Simulation summary

With r2SCAN+rVV10 shifted to the HSE06 gap, we obtain for SnBrCl (space group Pnma, #62) a direct-transition absorption onset at α = 1 × 10⁴ cm⁻¹ of 3.43 eV, a theoretical absorption edge offset above Eg of 0.03 eV, a direct-transition absorption onset at α = 10 × 10⁴ cm⁻¹ of 3.95 eV, an α_dir(589 nm) of 0.00 per μm and a photovoltaic efficiency limit of a 0.5 μm film from direct optical transitions of 1.5 %.
Calculations on FeH2P2O7 (space group C2/c, #15) with r2SCAN+U shifted to the HSE06 gap yield a direct-transition absorption onset at α = 1 × 10⁴ cm⁻¹ of 5.96 eV, a theoretical absorption edge offset above Eg of 1.63 eV, a direct-transition absorption onset at α = 10 × 10⁴ cm⁻¹ of 6.96 eV, an α_dir(589 nm) of 0.00 per μm and a photovoltaic efficiency limit of a 0.5 μm film from direct optical transitions of 0.0 %.